DFT results

PET-OMat-S (machine-learned potential) run on PbMg (space group R-3m, #166), on the lattice of InPb finished: elastic modulus C11 = 22.50 GPa, elastic modulus C12 = 19.46 GPa, elastic modulus C13 = 36.85 GPa, elastic modulus C33 = -10.55 GPa, elastic modulus C44 = 3.71 GPa
PBE+U run on SnO₂ (space group P3₂21, #154) finished: elastic modulus C11 = 13.02 GPa, elastic modulus C12 = 13.34 GPa, elastic modulus C13 = 8.93 GPa, elastic modulus C33 = 40.29 GPa, elastic modulus C44 = 1.52 GPa
rVV10 run on PbSiCTe (space group R3m, #160) (remark: doubtful: the cell is unstable against strain in DFT) finished: elastic modulus C11 = 71.89 GPa, elastic modulus C12 = 22.31 GPa, elastic modulus C13 = 7.97 GPa, elastic modulus C33 = 34.43 GPa, elastic modulus C44 = -6.99 GPa
MACE-MPA-0 (machine-learned potential) run on Ta (space group Fm-3m) (remark: doubtful: the cell is unstable against strain in DFT) finished: elastic modulus C11 = 85.88 GPa, elastic modulus C12 = 230.7 GPa, elastic modulus C44 = -9.09 GPa
EAM (force field) run on Ni₂CoFe (space group F-43m, #216) finished: elastic modulus C11 = 133.4 GPa, elastic modulus C12 = 139.4 GPa, elastic modulus C44 = 109.1 GPa
SevenNet-l3i5 (machine-learned potential) run on CuBa₂Te₃ (space group P-6, #174) finished: elastic modulus C11 = 33.32 GPa, elastic modulus C12 = 38.96 GPa, elastic modulus C13 = 17.46 GPa, elastic modulus C33 = 18.49 GPa, elastic modulus C44 = -0.30 GPa
PET-OMat-S (machine-learned potential) run on Ga₂SbB₃N₆ (space group P3m1, #156) finished: elastic modulus C11 = 317.6 GPa, elastic modulus C12 = 170.5 GPa, elastic modulus C13 = 51.03 GPa, elastic modulus C33 = 404.5 GPa, elastic modulus C44 = -176.1 GPa
r2SCAN run on Ru (space group Im-3m) (remark: doubtful: the cell is unstable against strain in DFT) finished: elastic modulus C11 = 62.02 GPa, elastic modulus C12 = 430.8 GPa, elastic modulus C44 = 188.0 GPa